## monoclinic Ti₄PbSiN₂ (P2/m, #10)
DFT-HSE06 results
calculated E_gap: 0.00 eV

## SrPbSCl2 (P2/m), on the lattice of SrCaSCl2
DFT-HSE06 results
calculated E_gap: 3.05 eV